Relaxed structures from a DFT study of B on Ga's site at the Ga core of the 90° Shockley partial in GaAs (F-43m)

They can include metastable forms and reference structures, such as a clean host or a free molecule. Learned potentials proposed many of the starting structures, and made any amorphous part.

The defect in the dipole's cell (As288BGa287, charge +3, net moment 1 μB), relaxed in r2SCAN:
576
Lattice="19.6274 -19.6999 0.0151 21.968 19.6999 -0.0305 0 0 16.0337" pbc="T T T"
As 20.445 -16.823 0.018
Ga 22.734 -15.988 0.024
As 15.68 -13.534 0.014
As 22.624 -13.534 0.014
Ga 17.999 -12.709 0.015
Ga 24.901 -12.67 0.006
As 10.979 -10.263 0.024
As 17.967 -10.248 0.007
Ga 20.286 -9.434 0.005
As 20.322 -6.974 -0.001
Ga 29.509 -6.208 0.016
Ga 8.613 -6.117 0.021
As 29.565 -3.751 0.008
As 8.538 -3.643 0.028
Ga 3.819 -2.871 0.023
Ga 1.118 0.42 0.03
As 35.449 2.821 0.005
As 7.695 2.908 0.031
Ga 37.761 3.708 -0.008
Ga 16.573 3.757 0.02
As 30.6 6.098 0.03
As 16.691 6.183 -0.007
As 23.581 6.165 -0.009
Ga 12.162 6.925 0.006
Ga 32.938 6.946 0.001
Ga 19.001 6.987 -0.009
Ga 25.915 6.976 -0.002
As 12.152 9.363 0.01
As 19.016 9.43 -0.003
As 25.952 9.439 -0.003
Ga 14.432 10.2 0.026
Ga 21.318 10.26 -0.008
Ga 28.279 10.26 0.012
As 21.282 12.716 -0.01
As 28.261 12.732 -0.002
Ga 16.691 13.458 -0.01
Ga 23.587 13.539 -0.01
As 23.481 15.997 -0.017
Ga 18.853 16.794 -0.018
As 3.47 -0.417 0.095
Ga 8.02 0.45 0.109
Ga 14.358 0.736 0.053
Ga 30.586 3.612 0.082
As 14.406 12.636 0.067
Ga 31.875 -3.021 0.214
As 14.163 3.133 0.186
As 32.434 -0.631 0.724
As 34.728 -0.622 1.742
Ga 11.171 0.739 1.736
As 12.222 -3.61 1.889
As 28.789 -0.482 1.942
Ga 24.327 0.428 1.923
As 11.2 3.167 1.939
As 16.991 -16.818 2.015
Ga 19.293 -15.982 2.021
As 19.171 -13.531 2.016
As 26.045 -13.495 1.997
Ga 14.47 -12.752 2.019
Ga 21.473 -12.71 2.014
As 14.465 -10.268 2.013
As 21.437 -10.256 2.007
As 28.305 -10.244 1.991
Ga 30.621 -9.515 2
Ga 9.813 -9.413 2.033
Ga 16.798 -9.44 2.015
Ga 23.737 -9.429 2.007
As 30.611 -7.091 2.005
As 16.838 -6.967 2.015
As 23.767 -6.979 2
As 9.821 -6.917 2.023
Ga 19.177 -6.159 2.005
Ga 26.072 -6.171 1.997
Ga 12.168 -6.1 1.959
As 5.034 -3.671 2.032
As 19.304 -3.696 2.005
As 26.165 -3.717 1.991
Ga 35.109 -3.041 2.007
Ga 14.639 -2.875 1.963
Ga 21.644 -2.862 1.992
Ga 28.472 -2.939 2.008
As 15.066 -0.418 2.027
As 21.968 -0.413 1.972
Ga 17.443 0.431 1.981
Ga 39.281 0.43 1.976
As 4.256 2.876 2.011
As 17.692 2.876 1.986
As 24.627 2.873 1.979
Ga 34.157 3.566 2.009
Ga 20.016 3.705 1.985
Ga 27.006 3.666 1.992
Ga 6.5 3.773 1.984
B 13.216 3.816 1.997
As 13.26 5.949 1.993
As 27.085 6.134 1.997
As 34.101 6.067 1.997
As 20.122 6.156 1.994
Ga 15.526 6.915 2.004
Ga 29.434 6.933 2.04
Ga 8.694 7.033 1.954
Ga 22.437 6.988 1.995
As 15.551 9.363 2.02
As 22.472 9.445 1.997
As 29.459 9.421 2.016
Ga 17.849 10.208 2.003
Ga 24.79 10.268 1.999
As 17.823 12.662 2.004
As 24.766 12.731 1.996
Ga 20.111 13.51 1.995
Ga 27.085 13.563 2.003
As 20.007 15.967 1.985
Ga 22.288 16.809 1.984
As 21.974 19.269 1.993
Ga 32.893 -6.306 2.112
Ga 7.352 -2.802 2.064
Ga 4.669 0.432 2.074
As 31.708 2.766 2.136
As 32.857 -3.877 2.238
As 7.077 -0.341 2.216
Ga 31.034 0.392 2.45
As 11.716 -0.402 3.797
As 14.16 3.02 3.75
Ga 11.125 -2.833 3.938
As 38.085 -0.434 3.918
Ga 27.645 0.4 3.896
Ga 35.698 0.411 3.88
Ga 16.525 3.719 3.949
As 20.449 -16.823 4.024
Ga 22.737 -15.987 4.027
As 15.677 -13.546 4.019
As 22.618 -13.54 4.019
Ga 17.997 -12.718 4.018
Ga 24.904 -12.712 4.015
As 10.98 -10.273 4.03
As 17.969 -10.258 4.014
As 24.862 -10.27 4.009
Ga 27.155 -9.469 3.998
Ga 13.303 -9.407 4.012
Ga 20.287 -9.441 4.011
As 20.325 -6.983 4.005
As 27.158 -7.04 4.002
As 13.322 -6.915 3.994
Ga 29.471 -6.341 4.007
Ga 22.639 -6.155 4.002
Ga 15.674 -6.119 4.013
Ga 8.663 -6.041 4.036
As 29.462 -3.926 3.996
As 36.241 -3.775 4.029
As 22.757 -3.699 3.994
As 15.765 -3.639 4.014
As 8.669 -3.527 4.042
Ga 3.794 -2.881 4.025
Ga 18.152 -2.857 3.997
Ga 25.074 -2.876 3.991
As 3.474 -0.422 4.03
As 18.464 -0.407 4.026
As 25.342 -0.424 3.963
Ga 1.141 0.424 4.002
Ga 20.841 0.425 3.986
Ga 13.991 0.55 3.997
As 28.144 2.823 4.02
As 21.132 2.872 3.987
As 35.421 2.853 3.997
As 7.62 3.003 3.987
Ga 23.476 3.702 3.985
Ga 37.759 3.697 3.981
Ga 9.891 3.867 3.967
As 16.681 6.155 4.004
As 23.588 6.162 3.994
As 9.836 6.275 3.961
Ga 32.939 6.932 4.011
Ga 12.158 6.95 3.965
Ga 18.987 6.973 3.997
Ga 25.923 6.98 3.998
As 12.147 9.388 3.979
As 19.01 9.418 4.002
As 25.965 9.45 4
Ga 14.439 10.186 4.029
Ga 21.311 10.253 4
Ga 28.297 10.284 4.012
As 21.275 12.707 3.999
As 28.299 12.77 4.004
Ga 16.69 13.475 4.014
Ga 23.578 13.53 3.997
As 23.464 15.987 3.99
Ga 18.856 16.813 3.981
Ga 30.569 3.604 4.131
As 30.594 6.09 4.073
As 14.424 12.613 4.072
Ga 31.67 -3.048 4.241
Ga 8.044 0.612 4.321
As 31.153 -0.644 4.769
Ga 10.261 0.631 5.446
As 28.849 -0.629 5.755
As 34.784 -0.485 5.928
Ga 39.259 0.419 5.931
As 10.941 2.943 5.937
Ga 13.215 3.763 5.913
As 16.967 -16.826 6.02
Ga 19.277 -15.994 6.025
As 19.16 -13.539 6.026
As 26.042 -13.5 6.032
Ga 14.509 -12.71 6.024
Ga 21.465 -12.72 6.024
As 21.429 -10.265 6.018
As 14.484 -10.241 6.012
As 28.306 -10.244 6.003
Ga 30.623 -9.513 6.006
Ga 9.815 -9.413 6.035
Ga 16.812 -9.424 6.015
Ga 23.729 -9.441 6.012
As 30.613 -7.078 6.024
As 16.849 -6.959 6.004
As 23.754 -6.993 6.009
As 9.824 -6.918 6.036
Ga 19.184 -6.152 6.004
Ga 26.058 -6.2 6.006
Ga 12.168 -6.076 6.015
As 26.125 -3.756 6.004
As 4.998 -3.705 6.024
As 19.306 -3.693 5.992
As 12.217 -3.577 6.016
Ga 28.427 -3.034 5.981
Ga 21.645 -2.863 5.995
Ga 35.084 -2.949 6.016
Ga 7.304 -2.834 6.036
Ga 14.615 -2.76 6.021
As 21.957 -0.415 5.987
Ga 17.304 0.442 6.033
Ga 24.288 0.438 5.979
As 4.252 2.887 6.017
As 17.636 2.88 5.964
As 24.606 2.881 5.998
Ga 19.978 3.696 5.975
Ga 26.97 3.692 5.996
Ga 34.238 3.683 6.04
Ga 6.52 3.766 6.021
As 20.115 6.15 5.999
As 34.155 6.146 6.014
As 13.257 6.189 5.994
As 27.072 6.153 6.01
Ga 8.694 7.029 5.984
Ga 15.56 6.975 6.013
Ga 22.432 6.976 5.997
Ga 29.418 6.961 6.049
As 15.577 9.409 6.034
As 22.466 9.434 6.002
As 29.454 9.439 6.024
Ga 17.873 10.227 6.009
Ga 24.784 10.251 6.004
As 17.844 12.67 6.007
As 24.752 12.713 6.001
Ga 20.123 13.53 6.001
Ga 27.068 13.535 6.003
As 20.013 15.988 5.99
Ga 22.296 16.824 5.994
As 21.991 19.285 5.972
Ga 32.902 -6.296 6.086
As 6.766 -0.415 6.14
As 14.891 -0.285 6.117
Ga 4.476 0.433 6.072
As 32.871 -3.863 6.169
As 31.909 2.818 6.151
Ga 32.555 0.437 6.458
As 10.183 -0.406 7.722
Ga 10.82 -2.805 7.935
As 25.495 -0.42 7.921
Ga 27.895 0.412 7.889
Ga 35.94 0.387 7.884
As 20.442 -16.823 8.032
Ga 22.732 -15.988 8.035
As 15.682 -13.534 8.032
As 22.621 -13.535 8.03
Ga 18.001 -12.709 8.032
Ga 24.9 -12.675 8.024
As 10.98 -10.261 8.042
As 17.968 -10.246 8.025
As 24.879 -10.234 8.017
Ga 13.311 -9.426 8.019
Ga 20.287 -9.433 8.022
Ga 27.179 -9.424 8.007
As 20.322 -6.972 8.014
As 27.201 -6.982 8.012
As 13.351 -6.946 7.997
Ga 22.64 -6.151 8.013
Ga 29.512 -6.214 8.023
Ga 8.595 -6.134 8.041
Ga 15.693 -6.129 8.004
As 29.568 -3.755 8.021
As 36.235 -3.793 8.004
As 8.504 -3.669 8.048
As 15.811 -3.659 7.983
As 22.759 -3.69 8.004
Ga 3.815 -2.871 8.041
Ga 18.179 -2.862 7.997
Ga 25.081 -2.862 8.001
As 18.512 -0.416 7.974
As 38.241 -0.436 7.973
Ga 1.115 0.421 8.045
Ga 20.841 0.431 7.975
As 35.452 2.822 8.022
As 7.627 2.89 8.019
As 21.111 2.877 7.987
As 28.177 2.851 7.979
As 14.335 3.02 7.964
Ga 23.455 3.71 7.995
Ga 37.764 3.708 8.01
Ga 9.865 3.796 7.95
Ga 16.628 3.761 7.994
As 30.599 6.098 8.047
As 9.834 6.221 7.971
As 16.708 6.192 8.013
As 23.576 6.163 8.007
Ga 32.938 6.947 8.019
Ga 12.131 6.998 7.996
Ga 19.005 6.998 8.006
Ga 25.91 6.971 8.014
As 12.135 9.419 8.001
As 19.025 9.442 8.015
As 25.946 9.433 8.014
Ga 14.433 10.213 8.038
Ga 28.272 10.25 8.029
Ga 21.324 10.267 8.008
As 21.285 12.721 8.007
As 28.247 12.719 8.016
Ga 16.694 13.467 8.005
Ga 23.588 13.541 8.007
As 23.479 15.999 8.001
Ga 18.858 16.799 7.999
As 3.465 -0.417 8.111
Ga 7.889 0.422 8.132
Ga 30.584 3.612 8.1
As 14.408 12.648 8.082
Ga 31.877 -3.021 8.229
Ga 13.876 0.643 8.221
As 32.435 -0.63 8.74
Ga 11.622 0.63 9.376
As 34.73 -0.62 9.759
As 12.235 -3.577 9.885
Ga 24.326 0.43 9.932
As 10.963 2.947 9.93
As 16.996 -16.816 10.034
Ga 19.301 -15.982 10.042
As 19.172 -13.531 10.034
As 26.041 -13.5 10.015
Ga 14.471 -12.749 10.036
Ga 21.475 -12.711 10.034
As 14.465 -10.264 10.029
As 21.439 -10.257 10.024
As 28.303 -10.245 10.006
Ga 30.614 -9.5 10.015
Ga 9.814 -9.405 10.05
Ga 16.796 -9.43 10.028
Ga 23.74 -9.431 10.024
As 30.609 -7.079 10.022
As 16.834 -6.954 10.022
As 23.769 -6.979 10.017
As 9.827 -6.909 10.038
Ga 19.174 -6.152 10.018
Ga 26.073 -6.17 10.014
Ga 12.173 -6.069 9.969
As 19.299 -3.689 10.011
As 26.164 -3.715 10.007
Ga 35.11 -3.038 10.025
Ga 21.64 -2.856 10.004
Ga 28.474 -2.946 10.024
Ga 14.666 -2.813 9.977
As 28.788 -0.486 9.957
As 15.188 -0.392 10.014
As 21.97 -0.407 9.969
Ga 17.49 0.434 9.999
Ga 39.29 0.432 9.997
As 4.238 2.873 10.031
As 17.702 2.881 9.999
As 24.615 2.876 9.994
Ga 34.158 3.567 10.026
Ga 20.014 3.709 10.004
Ga 26.998 3.666 10.008
Ga 6.484 3.764 9.995
Ga 13.204 3.843 9.975
As 27.083 6.135 10.014
As 34.102 6.068 10.014
As 20.126 6.16 10.01
As 13.271 6.251 10.012
Ga 8.691 7.031 9.965
Ga 15.579 6.999 10.016
Ga 22.437 6.991 10.012
As 15.585 9.428 10.037
As 22.473 9.447 10.014
As 29.46 9.424 10.033
Ga 17.877 10.248 10.019
Ga 24.789 10.268 10.017
As 17.838 12.693 10.021
As 24.764 12.73 10.015
Ga 20.125 13.527 10.013
Ga 27.081 13.56 10.023
As 20.014 15.981 10.004
Ga 22.296 16.818 10.005
As 21.987 19.276 10.02
Ga 32.894 -6.301 10.129
As 5.028 -3.675 10.053
Ga 7.345 -2.807 10.094
Ga 4.644 0.43 10.107
Ga 29.433 6.934 10.057
As 31.707 2.766 10.152
As 32.858 -3.873 10.255
As 7.031 -0.351 10.262
Ga 31.032 0.39 10.466
As 11.789 -0.367 11.685
Ga 11.176 -2.766 11.941
As 38.087 -0.43 11.936
Ga 27.642 0.398 11.911
Ga 35.699 0.412 11.897
Ga 9.841 3.842 11.941
As 15.678 -13.544 12.035
As 22.62 -13.541 12.041
Ga 17.998 -12.716 12.034
Ga 24.906 -12.716 12.034
As 10.98 -10.269 12.046
As 17.969 -10.255 12.027
As 24.866 -10.272 12.028
Ga 27.158 -9.468 12.015
Ga 13.302 -9.398 12.026
Ga 20.287 -9.439 12.026
As 20.324 -6.979 12.018
As 27.158 -7.039 12.02
As 13.323 -6.903 12.005
Ga 29.473 -6.347 12.034
Ga 22.638 -6.152 12.017
Ga 15.677 -6.115 12.028
Ga 8.673 -6.021 12.049
As 29.462 -3.931 12.018
As 36.243 -3.768 12.048
As 22.755 -3.695 12.007
As 15.775 -3.638 12.025
Ga 3.799 -2.878 12.049
Ga 18.164 -2.857 12.016
Ga 25.072 -2.874 12.007
As 18.544 -0.413 12.023
As 25.338 -0.421 11.977
Ga 1.152 0.426 12.038
Ga 20.89 0.43 12.006
Ga 14.073 0.45 11.992
As 28.142 2.822 12.033
As 14.283 2.904 11.992
As 21.126 2.88 12.016
As 35.422 2.854 12.014
As 7.577 2.996 12.023
Ga 16.583 3.707 11.999
Ga 23.471 3.707 12.008
Ga 37.761 3.697 11.999
As 16.684 6.153 12.016
As 23.59 6.166 12.012
As 9.839 6.259 11.96
Ga 32.94 6.935 12.027
Ga 12.132 7.034 12.006
Ga 18.987 6.974 12.012
Ga 25.925 6.984 12.016
As 19.016 9.421 12.018
As 12.132 9.452 12.023
As 25.968 9.455 12.018
Ga 14.443 10.201 12.049
Ga 21.315 10.256 12.018
Ga 28.3 10.291 12.029
As 21.279 12.711 12.017
As 28.308 12.779 12.02
Ga 16.694 13.483 12.033
Ga 23.582 13.533 12.016
As 23.469 15.99 12.011
Ga 18.858 16.818 12
As 20.457 -16.821 12.05
Ga 22.747 -15.989 12.06
As 8.702 -3.505 12.056
As 3.485 -0.418 12.082
Ga 30.568 3.605 12.146
As 30.594 6.092 12.089
As 14.427 12.626 12.092
Ga 31.669 -3.049 12.259
Ga 8.068 0.613 12.332
As 31.151 -0.644 12.786
Ga 10.342 0.677 13.321
As 28.847 -0.63 13.772
As 34.782 -0.486 13.944
As 10.931 2.98 13.926
As 16.968 -16.825 14.039
Ga 19.278 -15.993 14.046
As 19.161 -13.538 14.043
Ga 14.508 -12.709 14.039
Ga 21.466 -12.719 14.043
As 21.429 -10.264 14.034
As 14.483 -10.239 14.026
As 28.309 -10.246 14.022
Ga 16.813 -9.427 14.03
Ga 23.729 -9.44 14.027
As 16.85 -6.963 14.019
As 23.753 -6.991 14.024
As 9.83 -6.91 14.049
Ga 19.185 -6.156 14.023
Ga 26.057 -6.2 14.024
Ga 12.172 -6.069 14.03
As 26.124 -3.755 14.02
As 5.018 -3.697 14.043
As 19.312 -3.696 14.012
As 12.223 -3.566 14.034
Ga 28.426 -3.034 13.999
Ga 21.652 -2.863 14.015
Ga 35.082 -2.95 14.035
Ga 7.329 -2.827 14.046
As 21.973 -0.415 14.018
Ga 17.439 0.439 14.025
Ga 24.3 0.439 14.004
Ga 39.257 0.42 13.952
As 17.645 2.884 14.036
As 24.61 2.883 14.015
Ga 19.99 3.703 14.026
Ga 26.973 3.694 14.012
Ga 13.202 3.768 13.999
As 34.155 6.146 14.03
As 13.26 6.194 13.998
As 20.118 6.154 14.018
As 27.075 6.155 14.027
Ga 8.7 7.026 13.98
Ga 15.562 6.977 14.017
Ga 22.437 6.98 14.017
As 22.469 9.437 14.022
As 29.456 9.444 14.041
Ga 17.874 10.226 14.022
Ga 24.788 10.257 14.022
As 17.844 12.669 14.025
As 24.759 12.718 14.019
Ga 20.123 13.529 14.018
Ga 27.077 13.544 14.02
As 20.013 15.987 14.008
Ga 22.296 16.824 14.013
As 21.987 19.284 13.995
As 26.048 -13.497 14.053
Ga 30.623 -9.511 14.063
Ga 9.817 -9.408 14.051
As 30.612 -7.078 14.062
Ga 32.902 -6.296 14.109
Ga 14.635 -2.836 14.067
As 15.05 -0.363 14.065
Ga 4.528 0.43 14.118
As 4.271 2.886 14.057
Ga 34.237 3.683 14.055
Ga 6.535 3.77 14.065
Ga 29.42 6.965 14.066
As 15.578 9.41 14.05
As 32.869 -3.863 14.188
As 6.839 -0.401 14.184
As 31.908 2.818 14.166
Ga 32.553 0.436 14.474
As 10.461 -0.32 15.73
As 25.5 -0.421 15.945
Ga 27.898 0.413 15.908
Ga 35.935 0.386 15.9
As 24.877 -10.23 16.034
Ga 13.311 -9.431 16.035
Ga 27.178 -9.428 16.024
As 13.35 -6.952 16.013
As 27.201 -6.985 16.03
Ga 15.699 -6.159 16.03
Ga 22.64 -6.152 16.03
As 36.231 -3.801 16.022
As 15.829 -3.692 16.025
As 22.761 -3.692 16.024
Ga 18.195 -2.877 16.023
Ga 25.083 -2.862 16.02
Ga 10.861 -2.784 15.981
As 18.527 -0.429 16.019
As 38.234 -0.441 15.988
Ga 20.858 0.426 16.011
As 21.132 2.873 16.017
As 28.181 2.852 15.994
Ga 23.471 3.712 16.017
Ga 9.92 3.836 15.965
As 9.841 6.247 15.984
